Calculated properties

Compound & System & Functional & Remark & Result \\
\hline
the aqueous cleavage of the Ga-As bond of Ga(OH)2(H2O)-AsH2 (a cluster model of GaAs) by acid hydrolysis with H3O⁺ & 2 further explicit waters, etchant at 1 mol/L, hydrolysis & LC-ωPBE-D3(BJ)/SMD//B3LYP-D4 & this method missed its lab check; the change with temperature is unreliable; the metal has fewer neighbors than in many solids, so may react far more easily than its film; the metal may hold too few waters; ωB97M-V's barriers on metals are below measured ones & common logarithm of the transition-state theory (TST) rate per bond per second in 1 molar etchant at 80 °C 4.5; common logarithm of the transition-state theory (TST) rate per bond per second in 1 molar etchant at 160 °C 5.4 \\
one adsorbed Rh atom on the bare (100) surface of TaC & - & rev-vdW-DF2 & the same calculation in r2SCAN+rVV10 missed its lab check on barriers & hopping barrier along the easiest diffusion direction 0.364 eV \\
wurtzite GaN & (0001) film at +1% biaxial strain, single domain & DFT (r2SCAN) & not checked against measurements & piezoelectric coefficient e33 0.84 C/m²; piezoelectric coefficient e31 -0.31 C/m²; piezoelectric coefficient e15 -0.23 C/m²; effective piezoelectric stress coefficient e31,f of a clamped film -0.51 C/m² \\
an isolated pair of neutral S and Ba atoms & lowest electronic state found, relative to the separate atoms & scalar-relativistic ωB97M-V & not checked against measurements & interaction potential at an internuclear distance of 0.25 Å 9226.8 eV; interaction potential at an internuclear distance of 0.3 Å 6115.5 eV; interaction potential at an internuclear distance of 0.35 Å 4118.6 eV; interaction potential at an internuclear distance of 0.4 Å 2885.8 eV; interaction potential at an internuclear distance of 0.45 Å 2098.3 eV; interaction potential at an internuclear distance of 0.5 Å 1573.1 eV \\